Calculated properties

crystal & symmetry & system & method & remark & result \\
\hline
Zr2Ta3Ge4 & P21/c & (010) surface, 13.9 Å film & optB86b-vdW & - & near-Fermi-level density of states (DOS, window half-width ≈ 0.2 eV) 0.490 states/eV per atom \\
tetragonal WTaGe2Si2 & P4/mmm, no. 123 & (110) slab, t_film = 6.9 Å & HSE06 & - & near-Fermi-level density of states (DOS, window half-width ≈ 0.2 eV) 0.573 states/eV per atom \\
tetragonal intermetallic NiCu & I4_1/amd, no. 141 & (001) slab, t_film = 5.2 Å & r²SCAN+SOC & - & near-Fermi-level density of states (DOS, window half-width ≈ 0.2 eV) 0.861 states/eV per atom; largest single-site spin moment (m_max) 0.740 μ_B; largest single-atom μ_orb (magnitude) 0.069 μ_B \\
Ru2Co3Ni2 & Cm & - & HSE06 & - & near-Fermi-level density of states (DOS, window half-width ≈ 0.2 eV) 0.376 states/eV per atom; degree of spin polarisation around E_F -27.52 %; largest single-site spin moment (m_max) 2.270 μ_B \\
NiBi3 & Pnma & (010) surface, 6.1 Å film & r²SCAN & doubtful & near-Fermi-level density of states (DOS, window half-width ≈ 0.2 eV) 0.533 states/eV per atom \\
Pd4Au4Ag & I4/mmm & - & mBEEF & - & near-Fermi-level density of states (DOS, window half-width ≈ 0.2 eV) 0.608 states/eV per atom \\
tetragonal barium copper oxide Ba2CuO4 & I4/mmm, no. 139 & (001) slab, t_film = 12.8 Å & GGA-PBEsol & - & near-Fermi-level density of states (DOS, window half-width ≈ 0.2 eV) 0.692 states/eV per atom \\
tetragonal magnesium rhodium germanide MgRh4Ge6 & I-42m, no. 121 & (001) slab, t_film = 9.0 Å & GGA-PBEsol & - & near-Fermi-level density of states (DOS, window half-width ≈ 0.2 eV) 0.462 states/eV per atom \\
tetragonal intermetallic Zr3Al2 & P4_2/mnm, no. 136 & (100) slab, t_film = 11.4 Å & r²SCAN & - & near-Fermi-level density of states (DOS, window half-width ≈ 0.2 eV) 1.127 states/eV per atom \\
orthorhombic intermetallic ScPtIn2 & Cmcm, no. 63 & (001) slab, t_film = 7.6 Å & GGA-PBEsol & - & near-Fermi-level density of states (DOS, window half-width ≈ 0.2 eV) 0.677 states/eV per atom \\
tetragonal scandium cobalt carbide ScCoC2 & P4/nmm, no. 129 & (100) slab, t_film = 11.6 Å & GGA-PBEsol & - & near-Fermi-level density of states (DOS, window half-width ≈ 0.2 eV) 0.277 states/eV per atom \\
tetragonal In2SbSe & P4/mmm, no. 123 & (110) slab, t_film = 8.9 Å & GGA-PBEsol & doubtful & near-Fermi-level density of states (DOS, window half-width ≈ 0.2 eV) 0.255 states/eV per atom \\